DFT results

Task: estimate the DFT (LDA) result for Hf2Mo3 in R-3m.
Answer: volume 17 Å³/atom